DFT results

Within DFT (PBEsol), the band of the symmetric N-H stretch of weakly hydrogen-bonded NH2 bonded to Si (one mode per cell) at the reacting site before the step N-H* + SiH2I2 → N-SiH2I* + HI on β-Si₃N₄(0001) with NH₂ and NH coverages of 6.0 and 6.0 nm⁻² (supercell cross-section 1.5 nm²) is found to have a d_avg of the bonds involved in the stretching mode of 1.023 Å.
The band of the B-F stretch of F bonded to B and Ru (one mode per cell) at the reacting site before the step F* + BF2* → BF3 (earlier: BF3 dissociates at its bond to F) on Ru(0001) (clean) (supercell cross-section 1.0 nm²) was studied in r2SCAN+rVV10, where its d_avg of the bonds involved in the stretching mode equals 1.381 Å, its bond-parallel Cartesian force constant k_∥ between the two bonded atoms equals 21.1 eV/Å² and its contribution of the assigned motion to the band equals 75 %.
Within DFT (PBEsol), the band of the Si-O stretch of OH bonded to Si (mixed with the motion of the slab's own bonds; bend of OH bonded to Si; 2 modes per cell) at the reacting site after the step O-H* + SiH2I2 → O-SiH2I* + HI on α-cristobalite SiO2(101) with 4.9 single silanols per nm² (1.6 nm² cell) (remark: the product may have lower forms) is found to have a d_avg of the bonds involved in the stretching mode of 1.635 Å.
The band of the antisymmetric Si-H stretch of SiH2 bonded to C and Ge (one mode per cell) at the reacting site after the step SiH3CH3(g) → SiH2CH3* + H* (at neighbouring atoms of two dimers in one row (bare Si and bare Ge)) on clean Si(001)-2×1 (2.4 nm² cell) was studied in r2SCAN+rVV10 (remark: the product may have lower forms), where its d_avg of the bonds involved in the stretching mode equals 1.484 Å and its bond-parallel Cartesian force constant k_∥ between the two bonded atoms equals 16.7 eV/Å².
The band of the Mo-Cl stretch of Cl bonded to Mo (one mode per cell) at the reacting site after the step MoO2Cl2 → MoO2Cl* + Cl* on bare monoclinic HfO2(-111) (1.3 nm² cell) was studied in r2SCAN+rVV10 (remark: the product may have lower forms), where its d_avg of the bonds involved in the stretching mode equals 2.251 Å, its bond-parallel Cartesian force constant k_∥ between the two bonded atoms equals 15.0 eV/Å² and its contribution of the assigned motion to the band equals 78 %.
The band of the antisymmetric Ge-H stretch of GeH3 bonded to Si (one mode per cell) at the reacting site after the step GeH4(g) → GeH3* + H* (at the two atoms of one dimer (bare Si and bare Si)) on clean Si0.75Ge0.25(001)-2×1 (supercell cross-section 2.4 nm²) was studied in rev-vdW-DF2 (remark: the product may have lower forms), where its d_avg of the bonds involved in the stretching mode equals 1.541 Å.
Within DFT (PBEsol), the band of the Ga-F stretch of F bonded to Ga (6 modes per cell) on GaN(10-10), with one F on each top Ga and one H on each top N (supercell cross-section 1.0 nm²) is found to have a d_avg of the bonds involved in the stretching mode of 1.781 Å.
The band of the antisymmetric Al-N stretch of N bonded to two Al and Mo (mixed with the skeletal bend at Mo bonded to Cl, N and two O; one mode per cell) at the reacting site after the step MoO2Cl2 → MoO2Cl* + Cl* on bare AlN(10-10) (supercell cross-section 0.9 nm²) was studied in rev-vdW-DF2 (remark: the product may have lower forms), where its d_avg of the bonds involved in the stretching mode equals 1.899 Å.
Within rev-vdW-DF2, the band of the symmetric Ti-O stretch of O bonded to three Ti (the highest in wavenumber of 3 such; one mode per cell) on TiN(111), with a full layer of O in the places of the next N (0.9 nm² cell) (remark: an idealized termination) is found to have a d_avg of the bonds involved in the stretching mode of 1.963 Å.
The band of the Hf-O stretch of O bonded to two Al and Hf (mixed with the skeletal bend at Al bonded to six O; Al-O stretch of O bonded to two Al and Hf; one mode per cell) at the reacting site after the step O-HfCl3* + H2O → O-HfCl2(OH)* + HCl (earlier: HfCl4 binds at O-H and loses Cl as HCl) on hydroxylated α-Al₂O₃(0001) slab bearing 15.3 bridging OH per square nanometer of surface (supercell cross-section 1.4 nm²) was studied in DFT (PBEsol) (remark: the product may have lower forms), where its d_avg of the bonds involved in the stretching mode equals 1.978 Å.